Computed values

Q: What does rev-vdW-DF2 give for MoCl₃* on Si-terminated Mo₃Si(110) precovered with 17.7 Si*/nm² (in-plane cell area 1.35 nm²) (remark: the surface itself rearranges; an adsorbed state may be short-lived; the search may have missed a lower arrangement of the layer)?
A: The smallest bond length between Mo of the adsorbate and Si of the surface is 2.46 Å, the smallest bond length between Cl of the adsorbate and Si of the surface is 2.20 Å and the r_max(Mo–Cl), adsorbate-internal bonds is 2.69 Å.